formula, system, theory, remark, base-10 logarithm of the unimolecular rate constant from the adsorbed state in s⁻¹ at 250 °C
bare Cu(111), "reaction HfCl4 → HfCl3* + Cl* at a full inhibitor layer of phenylphosphonic acid (bound by PhPO3H2 → PC6H6O3* + ½ H2; 4.7 per nm²), less one molecule per cell,, 1.48 nm² cell, gas at 10 Pa", transition-state theory on optB88-vdW//r2SCAN+rVV10, "not checked against measurements; from a constrained structure, not a true saddle; the inhibitors move aside, over an unknown barrier; the rate leaves out the wait in a deeper state, so may be far too fast; the top may be a constrained point on the way into the layer; with estimated vibrations", 7.9
bare W(110), "reaction MoCp2H2 → MoH(C5H5)2* + H* (MoCp2H2 = bis(cyclopentadienyl)dihydridomolybdenum) at a full inhibitor layer of butanethiol (bound by BuSH → C4H9S* + ½ H2; 6.1 per nm²), 1.48 nm² cell, gas at 10 Pa", transition-state theory on optB88-vdW//r2SCAN+rVV10, "not checked against measurements; from a constrained structure, not a true saddle; other bonds change too; the inhibitors move aside, over an unknown barrier; with estimated vibrations", -62.2
amorphous HfO2 with 6.7 OH per 100 Å² of surface, "reaction HfCl4 → HfCl3* + Cl* at a full inhibitor layer of CF3C2H4SH (bound by CF3C2H4SH + OH* → C3H4SF3* + H2O; 3.3 per nm²), 1.19 nm² cell, gas at 10 Pa", transition-state theory on ωB97M-V//r2SCAN+rVV10, "not checked against measurements; from a constrained structure, not a true saddle; one patch of a glass that a learned potential made; the top may be a constrained point on the way into the layer; with estimated vibrations", 5.6
TiN(100) (clean surface), "reaction [C3H7O]* + Ru(tmm)(CO)3 → [C3H7O]Ru(tmm)(CO)2* + CO (Ru(tmm)(CO)3 = tricarbonyl(trimethylenemethane)ruthenium) at a full inhibitor layer of isopropanol (bound by iPrOH → C3H7O* + ½ H2; 5.0 per nm²), 1.78 nm² cell, gas at 10 Pa", transition-state theory on rev-vdW-DF2//r2SCAN+rVV10, "not checked against measurements; from a constrained structure, not a true saddle; its electronic state is in doubt; with estimated vibrations", -47.9
α-cristobalite SiO2(101) at a coverage of 4.9 Cl nm⁻², "reaction MoOCl4 → MoOCl4* (with its Mo=O added across a bond of the surface's Si, which opens), 1.63 nm² cell, gas at 10 Pa", transition-state theory on optB88-vdW//r2SCAN+rVV10, r2SCAN+rVV10 missed its lab check on sticking probabilities; with estimated vibrations, -9.6
clean Ru(0001), "reaction HfCp2Me2 → Hf(C5H5)Me2* + C5H5* (HfCp2Me2 = bis(cyclopentadienyl)dimethylhafnium) at a full inhibitor layer of acetic acid (bound by AcOH → C2H3O2* + ½ H2; 7.6 per nm²), less one molecule per cell,, 1.57 nm² cell, gas at 10 Pa", transition-state theory on rev-vdW-DF2//r2SCAN+rVV10, "not checked against measurements; a surface atom is drawn up, over an unknown barrier; from a constrained structure, not a true saddle; its electronic state is in doubt; with estimated vibrations", -49.3
"OH-terminated wz-CoO(0001), 5.7 bridge-bonded OH per nm², a model for cobalt's native oxide", "reaction RuCpEt(CO)2 → Ru(C5H5)(CO)2* + Et* (RuCpEt(CO)2 = dicarbonyl(cyclopentadienyl)(ethyl)ruthenium), 1.40 nm² cell, gas at 10 Pa", transition-state theory on HSE06-D3(BJ)//r2SCAN+rVV10, r2SCAN+rVV10 missed its lab check on sticking probabilities; a lower path may exist; the saddle may be that of another motion; with estimated vibrations, -9.4
bare amorphous Al2O3, "reaction [C6H6N]* + HfCl4 → Cl* + [C6H6N]HfCl3 at a full inhibitor layer of aniline (bound by aniline → C6H6N* + H*; 2.7 per nm²), less one molecule per cell,, 1.11 nm² cell, gas at 10 Pa", transition-state theory on ωB97M-V//r2SCAN+rVV10, "not checked against measurements; from a constrained structure, not a true saddle; one patch of a glass that a learned potential made; the products lie above the transition state; with estimated vibrations", -3.1